Computed values

Crystal; Symmetry; Case; Theory; Remark; Net moment [μB per atom]
NdBiSbO4Cl; I4/mmm; -; PBEsol+SOC; -; 0.36
InRh2U2; P4/mbm, #127; -; GGA-PBEsol; -; 0.54
ordered MoCoSi0.25Ge0.75; P-43m, #215; -; r²SCAN; -; 0.33
CoCuRbTe2; I-4m2, #119; -; MS-PBEl; -; 0.54
TaRhCoPt; Pmmm; +1% uniaxial strain along [001], other dimensions held; r2SCAN-L; -; 0.21
Al2PtCo3Ir2; Pmmm, #47; under biaxial strain of +1% in the (001) plane, other dimensions fixed; HISS; -; 0.88
MoNiMn2O6; R3, #146; at p = 6 GPa; HSE; doubtful; 0.80
MnSn2Se3S3; Cm, #8; under biaxial strain of +1.5% in the (001) plane; HSE; -; 0.33
Zr2VCr2N5; R3m; -; r²SCAN; -; 0.61
Pd6MnHf; P4/mmm, #123; -; HSE; -; 0.59
Ga2Cr5C3; R-3m, #166; -; GGA-PBEsol; -; 0.09
SmFeGa; P4/nmm; on the lattice of SmFeSi; GGA-PBEsol; -; 2.49
NiPt6Os; P4/mmm, #123; -; HSE; -; 0.41
Ni4Au3; C2/m, #12; ferromagnetic configuration; TM; -; 0.30
PbNi3; Pm-3m, #221; in the Pd3Pb lattice; GGA-PBEsol; -; 0.00
NiMn2PdPt2Ru2; C2/m, #12; in the Fe2Pt2PdMn2Ni lattice; N12; doubtful; 0.68
Mn3Si; P63/mmc; spins up-up-down; r²SCAN; -; 0.60
RuCoBr6; C2/m, #12; -; vdW-DF2; -; 0.37
AlMoF6; Fm-3m, #225; -; GGA-PBEsol; -; 0.38
manganese aluminium boride MAB phase; Cmmm, #65; under uniaxial strain of +2% in the [001] direction; GGA-PBEsol; -; 0.17
Al2Cr5CN2; R-3m, #166; spins antiparallel between neighbouring (11-20) planes; HSE; -; 0.00
SnAl2Fe3; P-3m1, #164; -; PBEsol+SOC; -; 0.18
FeRuPt4Ni4; P4mm; +1.5% biaxial strain in the (110) plane, other dimensions held; HSEsol; -; 0.86
Mn4HgGaC2; P-6m2; -; LDA; -; 0.98